When interfacial F interstitial, NiGe(101) on Ge(111) (sheet concentration of 1.79×10¹⁴ atoms/cm²) is calculated with r2SCAN (remark: another sort of site lies lower; an idealized interface; this method failed its lab check), the segregation energy (from the interior of Ge) is -1.64 eV, the segregation energy (from the interior of NiGe) is -2.78 eV and the partition energy (inside NiGe less inside Ge) is 1.14 eV.
We ran a dielectric-dependent hybrid + spin-orbit coupling on the BaTiO3/LaAl0.5Lu0.5O3 heterojunction on a (001) La0.5Bi0.5ScO3 substrate and found that its hole barrier from the first layer into the second is 0.235 eV, its calculated first layer's gap is 3.119 eV and its calculated second layer's gap is 6.425 eV.
We ran r2SCAN+rVV10 on P63/mmc Nb4AlC3(0001) on P63/mmc Ta3AlC2(0001) and found that its work of separation is 5.92 J/m², its shortest distance across is 3.02 Å and its contact potential is -0.47 eV.
We ran r2SCAN with hybrid band edges on the GaN–amorphous B0.8Zn0.2O1.4 interface (remark: a learned potential made the glass) and found that its hole barrier is 1.905 eV.
We ran HSE06 on F as an interstitial at the interface of Er3Si5(11-21) on Si(001) (1.69×10¹⁴ per cm²) (remark: a lone dopant may differ; an idealized interface; the same calculation in r2SCAN failed its lab check) and found that its electron barrier is 0.79 eV and its hole barrier is 0.36 eV.
When P-3m1 PtS2(0001) on P63mc InN(0001)A is calculated with r2SCAN+rVV10, the work of separation is 1.28 J/m² and the shortest distance across is 1.57 Å.
We ran r2SCAN+rVV10 on the Zr (0001)/Ta2C (01−11) interface and found that its work of separation is 4.24 J/m², its work of adhesion (at most twice the metal's surface energy) is 3.90 J/m², its contact angle is 0 degrees and its spacing is 2.32 Å.
We ran r2SCAN+rVV10 with HSE06 band edges on Sr4P2O (001) on a HfSe3 (001) substrate and found that its valence offset (film less substrate) is 0.17 eV and its conduction offset (film less substrate) is 1.24 eV.